DFT results

| Formula | System | Functional | Result |
|---|---|---|---|
| transition state of the gas-phase silylation Sc(Me-amd)3 + SiH4 → Sc(Me-amd)2(SiH3) + HMe-amd | singlet path; HMe-amd: N,N'-dimethylacetamidine, Me-amd: N,N'-dimethylacetamidinate | ωB97X-D3(BJ) | breaking Sc–N bond length 2.21 Å; Mayer bond order (MBO) of the Sc–N bond being broken 0.69; breaking H–Si bond length 1.83 Å; Mayer bond order (MBO) of the H–Si bond being broken 0.56; r_Sc–Si (forming bond) 3.01 Å; Mayer bond order between the bond-forming Sc and Si atoms 0.33 |
| intermediate of the gas-phase ligand exchange Sc(Me-amd)Cp2 + SiH3N(CH3)2 → Sc(N(CH3)2)Cp2 + SiH3N(C(CH3)(NCH3))(CH3) | singlet, with both the old and the new bonds; Me-amd: N,N'-dimethylacetamidinate | ωB97X-D3(BJ) | d(Sc–N) for the bond broken by the reaction 2.21 Å; Sc–N Mayer BO (bond cleaved in the reaction) 0.55; d(Si–N) for the bond broken by the reaction 1.86 Å; Si–N Mayer BO (bond cleaved in the reaction) 0.76; r(Sc–N) for the bond made in the reaction 2.36 Å; Mayer bond index of the Sc-N bond that the reaction creates 0.39 |